Computed values

Calculations on Ruddlesden-Popper-type Sr5Ti4O13 ((001) film clamped to the lattice of SrMoO3, space group Cmc21, the ideal Ruddlesden-Popper cell's axes a ≤ b) with r²SCAN+rVV10 (remark: not checked against measurements) yield a length of lattice vector a of 3.961 Å, a unit-cell dimension b of 3.961 Å, a lattice parameter c of 35.467 Å, a volume per formula unit of 278.23 Å³ and a mean octahedron–anion–octahedron bond angle of 173.6 °.
With rev-vdW-DF2, we obtain for an isolated Cu atom on H–Si(111) with one H bonded to every outermost Si atom (remark: the same calculation in r2SCAN+rVV10 missed its lab check on metal adatoms; the adatom is metastable, as it's lower once it enters or rearranges the surface) a ΔE_ads from the free atom (negative = exothermic) of -1.091 eV.
Calculations on CF3 adsorbate on a fluorinated m-HfO2(-111) slab, 18.3 F atoms/nm² (non-dissociative adsorption, θ = 0.76 nm⁻²) with ωB97M-V//r²SCAN+rVV10 (remark: not checked against measurements; the surface is metastable, as it has a lower form) yield an adsorption energy E_ads (negative = exothermic) of -0.29 eV.
With LAK on r²SCAN geometries, we obtain for an O atom (bonded to 4 Zn; 3.11 Å from the defect) at an O vacancy (charge +2; the missing O was bonded to 2 In and 2 Zn; nearest metals In at 1.6 Å, Zn at 2.8 Å, In at 2.8 Å, Zn at 3.2 Å and Zn at 3.2 Å) in amorphous In-Zn mixed oxide with a molar In-to-Zn ratio of 1:3 (remark: such values missed their lab check; a learned potential made the glass; includes a lasting rearrangement of the glass) a ¹⁷O quadrupole coupling constant (C_Q) of 2.91 MHz.
With HSE06 on r²SCAN geometries, we obtain for an O atom (of a hydroxyl; neighbours In at 2.25 Å (which has 5 O), In at 2.30 Å (6 O), In at 2.35 Å (6 O); H at 0.996 Å; 1.0 Å from the defect) at interstitial H (charge +1; as a hydroxyl; nearest metals In at 2.6 Å, In at 2.6 Å, In at 2.9 Å, In at 3.0 Å and In at 3.2 Å) in non-crystalline In2O3 (remark: such values missed their lab check; a learned potential made the glass) a ¹⁷O quadrupole coupling constant (C_Q) of -4.75 MHz and an asymmetry parameter of the nuclear quadrupole interaction of 0.68.
With r2SCAN, we obtain for aluminum(III) oxide (Al2O3) (space group R-3c, #167) (α-Al2O3 structure type, tensile axis ∥ [10-10], other σ_ij = 0) (remark: not checked against measurements) an engineering tensile strain at peak stress of 10.8 %.
Calculations on the gas-phase dissociation MoMeF4 → MoF4 + CH3 with r²SCAN-D4//ωB97X-D3(BJ) (remark: not checked against measurements) yield a bond dissociation energy at 0 K of 1.94 eV.
With r²SCAN+rVV10, we obtain for the reaction H2(g) + CH3* → H* + CH4(g) (exchange with a surface group; the molecule's H atom bonds to the surface group's C atom, and the rest of the molecule stays on the surface) at a surface Ga atom on otherwise clean GaAs(001)-c(4×4)α (a neighbouring As bears H, the dimer is the middle one of its block, 1.28 nm² cell) a zero-point vibrational energy (ZPVE) correction to the barrier height, measured from the adsorbed state of 0.02 eV, a ΔZPE of the transition state relative to the separated reactants of 0.07 eV, a ZPE contribution to the adsorption energy of the precursor state before reaction of 0.05 eV and a ZPE correction to the reaction energy, separated reactants → separated products of 0.15 eV.